First-principles data

Formula	Case	Method	Remark	Transition-state Bader charge of the reacting O atom [e]	Transition-state Bader charge of the reacting H atom [e]	Transition-state Bader charge of the reacting Mo atom [e]	Transition-state Bader charge of the reacting Cl atom [e]
amorphous SiO2 with 4.1 OH per nm²	reaction O-H* + MoO2Cl2 → O-MoO2Cl* + HCl at a full inhibitor layer of 1,2,4-triazole (bound by triazole + OH* → C2H2N3* + H2O; 3.4 per nm²), 1.45 nm² cell	r2SCAN+rVV10	one patch of a glass that a learned potential made; the slab has a lower form	-1.46	0.47	2.56	-0.48